{"formula": "YScAlN₃", "sg": "P3m1", "case": "-2% biaxial strain in the (0001) plane", "xc": "DFT (PBEsol)", "elastic tensor component C33 [GPa]": 479.6, "elastic tensor component C44 [GPa]": 133.6, "total energy per atom referenced to zero strain [meV per atom]": 13.74, "average in-plane stress (tensile positive) [GPa]": -9.859, "polycrystalline Poisson's ratio ν (Hill average)": 0.248, "longitudinal sound velocity v_l (polycrystalline) [km/s]": 8.971}